DFT results

Compound  Case  Method  Remark  Ru 3d5/2 BE shift from the substrate signal [eV]  Initial-state contribution to the Ru 3d5/2 core-level shift relative to the substrate peak [eV]  Ru 3d5/2 core-level shift from the substrate line (final-state part only) [eV]
clean (110)-oriented RuAl surface  surface Ru atom (bonded to 6 Al and 4 Ru, and to Ru of the adsorbate; level with the adsorbate-free surface's top heavy atom) beside intact adsorbed RuCp2, surface coverage 1.00 nm⁻²  r²SCAN ΔSCF on r²SCAN+rVV10 geometries  its lab check passed, but had no case like this; partly dissociated, with a bond stretched by over 18%; at best metastable, as a reacted form is lower  0.17  0.36  -0.19